C₁₃H₁₁Cl₂N₃O₃ (P2₁, no. 4) by r²SCAN+rVV10 → nitrogen 2p occupation number per atom 3.4, occupied N 2p band centre relative to the VBM -5.04 eV, chlorine 3p occupation number per atom 5.1, occupied Cl 3p band centre relative to the VBM -3.42 eV
CaCdSn (P-62m) by DFT (r2SCAN) → formation energy -0.6 eV per atom